| Crystal | Symmetry | Case | Functional | Remark | Result |
|---|---|---|---|---|---|
| CdI2-type MgI2 | P-3m1 | +1% biaxial strain in the (0001) plane | LDA | - | electron effective mass 0.43 electron masses |
| tetragonal AlBP₂ | #115 | - | rSCAN | - | formation energy -0.35 eV per atom |
| Bi2SeTe2 | - | sheet | HSE06 | - | ionization energy 5.78 eV |
| rhombohedral AlBNAs | #160 | (10-10) in-plane biaxial strain of -2.25% | PBEsol | - | computed band gap 0.00 eV |
| tetragonal Co₆FeMn | #123 | (100) in-plane biaxial strain of +1.2% | MEAM (force field) | - | volume 11.3 Å³ per atom |
| orthorhombic CrNaRbO₃ | #63 | - | PBE+U | - | magnetic moment 0.33 μB per atom |
| monoclinic CoAgP₂O₇ | #4 | - | PBE+U | - | lattice constant a 5.006 Å; lattice constant b 8.634 Å; lattice constant c 7.075 Å; β of the conventional cell 107.9 ° |
| rhombohedral GeBi₂Te₄ | #160 | biaxially strained by +3% in the (0001) plane, cell otherwise fixed | rVV10 | doubtful | energy relative to the unstrained cell 15.56 meV/atom |